Simulation summary

## TaHfInC [P-6m2]
PET-MAD-S 1.6 (machine-learned potential) results
remark: without LO-TO splitting
top zone-centre optical mode: 600 cm⁻¹